Simulation summary

DD-PBE0 on HSE06 geometries predicts that a Ti<sub>Sn</sub> center in rutile stannic oxide [P4<sub>2</sub>/mnm] (charge +1, spin 1/2, about C2v symmetry, nucleus: Sn with 6 O at 2.06 to 2.09 Å, 4.2 Å from the atom with the most spin, mean of 4 alike) (remark: the isotropic part lacks core polarization) has an a<sub>iso</sub>(¹¹⁹Sn) of 7.90 MHz and an axial component b of the tin-119 hyperfine tensor (A∥ = A<sub>iso</sub> + 2b) of -0.36 MHz.